First-principles data

formula  space group  case  theory  result  measured
Hf₅W₄  I4/mmm  -  BEEF-vdW  mean density of states in a window of roughly ±0.2 eV centred on EF 1.177 states/eV per atom  -
AgCu  P4/mmm  +2% [100] uniaxial strain  BEEF-vdW  mean density of states in a window of roughly ±0.2 eV centred on EF 0.296 states/eV per atom; avg. Fermi velocity vF 11.82 10⁵ m/s; strain energy 1.167 meV/atom; uniaxial stress (tension positive) 1.315 GPa  -
S₆Sn₂V  R3̄  -  LDA  theoretical bandgap energy 0.00 eV  -
21H-CSi  -  (0001) plane strained biaxially by +1%  HSE06  theoretical Eg^dir 3.690 eV; strain energy 3.958 meV/atom; average in-plane normal stress (+ tensile, − compressive) 6.047 GPa  unstrained CSi (cubic, F-43m): smallest direct gap 6.0 eV (300 K)